Calculated properties

compound; system; theory; remark; number of Bader electrons that the electrode gains from the defect; Bader charge of the Nb atom [e]
Nb at the Hf site in amorphous HfO₂ and amorphous SiO₂ between TiN(001) electrodes with 1.7 additional O per nm²; 2.6 Å from the electrode's outer plane at interface 1 (with the amorphous HfO2), at a site bonded to 1 N + 6 O, 8.6×10¹³ per cm²; GGA-PBEsol; one site in one model; 0.00; 2.36